Simulation summary

At the DFT-HSE06 level, Ca2 O3 Ta1 (Immm) (under an applied pressure of 8 GPa) shows a density of states within about 0.2 eV of the Fermi energy of 0.244 states/eV per atom.
At the DFT-HSE06 level, Al3 Ni3 Ru1 Ti1 (Amm2) shows a density of states within about 0.2 eV of the Fermi energy of 0.364 states/eV per atom.
According to DFT-PBEsol, Nb5 Pb1 (Cmmm) (-0.5% biaxial strain parallel to (010)) has a density of states within about 0.2 eV of the Fermi energy of 0.828 states/eV per atom, a strain energy Es of 0.714 meV per atom and a mean biaxial stress (tension positive) of -1.295 GPa.
According to DFT-PBEsol, RuGe (C2/m) has a density of states within about 0.2 eV of the Fermi energy of 0.710 states/eV per atom.